Calculated properties

| compound | space group | system | functional | E_vac − E_VBM [eV] |
|---|---|---|---|---|
| BiSnSe2F | P4/nmm | (001) surface | r2SCAN+rVV10 | 5.32 |
| LiTeBr₄ | Cccm | (011) facet | r2SCAN+rVV10 | 6.31 |
| Li₅Cu₂Ni₃O₁₀ | P1̄ | (111) facet | DFT-r2SCAN | 5.33 |
| YAuO₂ | R3̄m | (011̄2) facet | DFT-r2SCAN | 5.31 |
| Ba6Ga2O8(O2) | I4/m | (101) surface | DFT-r2SCAN | 4.20 |
| Co₂AlO₄ | Imma | (001) facet | DFT-r2SCAN | 5.36 |
| Li₄Sn₃S₈ | R3̄m | (0001) facet | DFT-r2SCAN | 4.81 |
| MgCdZn₂S₄ | I4̄2m | (102) facet | DFT-r2SCAN | 6.42 |